Simulation summary

[HSE06@PBE] GeSiO₄ (100) surface (No. 113), 8.7 Å thick film: electron affinity χ = 5.12 eV
[DFT-LDA] bcc In (111) surface, 8.6 Å thick film: electron work function = 4.16 eV; vs experimental value: In (phase not stated): work function 4.12 eV (polycrystal or average over low-index faces)
[DFT (PBE)] HfMoWTiO₈ (No. 47): enthalpy of formation = -2.42 eV per atom
[DFT (PBE)] TaTiSi2, (100) film, about 7 Å thick (on the ordered crystal's own axes): electron work function = 4.08 eV
[revPBE] IrNiGe₂ (No. 31): near-Fermi-level density of states (DOS, window half-width ≈ 0.2 eV) = 0.198 states/eV per atom
[DFT (PBEsol)] MnCoNi₂ (110) surface (No. 47), 4.1 Å thick film (remark: not the ground state; doubtful): surface formation energy = 2.15 J m-2
[WC] orthorhombic MoGe₂: near-Fermi-level density of states (DOS, window half-width ≈ 0.4 eV) = 0.145 states/eV per atom
[PET-OMat-S (machine-learned potential)] Ga₂PN (No. 115): atomic volume = 16.0 Å^3/atom
[revPBE] Si₃GeSn₂ (No. 156) (remark: doubtful: it includes the strain energy of another functional's geometry): enthalpy of formation = 0.16 eV per atom
[DFT (PBE)] pyrite-type OsS₂ (No. 205), Os_{S}[0] defect, S-rich environment, 24 atoms per supercell (remark: doubtful): E_form = 5.41 eV
[DFT (PBE)] In₂BrCl (No. 6) (remark: doubtful: the cell and its end members may not have kept one structure): excess enthalpy over a mechanical mixture of Cmcm InBr and Cmcm InCl = 5.653 meV/atom
[DFT (r2SCAN)] Au₂O₃ (No. 43), Hᵢ[0] defect, Au-rich environment, 30 atoms per supercell: E_form = -0.42 eV
[DFT (PBE)] GeTiO4 (P-421m): enthalpy of formation = -2.27 eV per atom
[WC] Ir (001) surface, 13.4 Å thick film: near-Fermi-level density of states (DOS, window half-width ≈ 0.2 eV) = 1.079 states/eV per atom
[DFT (PBE)] MoB2 (P63/mmc), neutral B vacancy (site 1 of 3), 48-atom cell, Mo-rich (remark: doubtful): E_form = 1.99 eV
[PBE0@PBE] P2S3 (P-1): theoretical band-gap energy = 3.28 eV